Simulation summary

At the PET-MAD-S 1.6 (machine-learned potential) level, Ge7C (Amm2) shows a lowest optical phonon frequency at Γ (imaginary shown as negative) of 63.61 cm^-1.

According to LDA, Ge6SiC (R3m) (+1% uniaxial strain along [0001]) has a density of states within about 0.2 eV of the Fermi energy of 0.064 states/eV per atom, an E(ε) − E(0) of 1.129 meV per atom and an applied uniaxial stress (σ > 0 for tension) of 1.911 GPa.

According to r2SCAN, Mn₂ZrO₆ (P3̄1m, no. 162) (at 10 GPa) (remark: not the ground state) has a lowest optical phonon frequency at Γ (imaginary shown as negative) of 207.8 cm^-1.

According to HSE06, In₂CdSiP₄ (I4̄2m, no. 121) has a calculated bandgap of 2.07 eV.

According to PBEsol, silver(III) oxide (Fdd2, no. 43) (-1% biaxial strain in the (100) plane) (remark: without LO-TO splitting) has an ω_max(Γ) of 586 cm^-1.

According to MS1, In₅GaCa (P4/mmm, no. 123) has a density of states within about 0.2 eV of the Fermi energy of 0.385 states/eV per atom.

According to N12, germylrubidium (P2₁/m, no. 11) has a harmonic mean of the directional hole effective masses of 1.048 m₀, a shear modulus (VRH average) of 7.01 GPa, a VRH Young's modulus of 16.86 GPa, a largest normal-mode wavenumber at the simulation cell's Brillouin-zone center of 1790 cm^-1, a VRH Poisson's ratio of 0.203 and an isotropic aggregate VP of 2.583 km/s.

In the lab, CuAlS2 (I-42d) at ambient pressure shows a density of 3.45 g/cm³. At the r2SCAN level, CuAu-ordered copper aluminum disulfide (at 9 GPa) shows a lattice parameter along the a axis of 3.615 Å, a c-axis lattice parameter of 5.150 Å, a mass per unit volume of 3.815 g/cm3, a mean nearest-neighbour distance of 2.219 Å, a shortest center-to-vertex distance in the Cu coordination polyhedron of 2.220 Å and a maximum distance from Cu to its first-shell neighbors of 2.220 Å.